1. rhombohedral SnInNi₃Se₂ (R3̄m, rhombohedral): r²SCAN resistivity times mean free path along worst axis 31.2 ×10⁻¹⁶ Ω m²
2. tetragonal ScGe (I4₁/amd, tetragonal): r²SCAN permittivity at 633 nm (ε1) 5.5, permittivity at 633 nm (ε2) 18